Computed values

According to r²SCAN+D4, a (010)-oriented Hf₂N₃H₂ surface in C2/m, #12 has a WF of 2.03 eV.
At the r2SCAN meta-GGA level, a (0001)-oriented Co₂Ge₃ surface in P-3m1, #164 shows a WF of 4.75 eV.